DFT results

At the DFT-r2SCAN level, TiTaC2 (space group R-3m, no. 166) shows a volume of 10.7 Å³ per atom. At the DFT-r2SCAN level, a chemically disordered alloy of CuBSe0.219S1.781 (space group I-42d, no. 122) shows a volume of 14.3 Å³ per atom.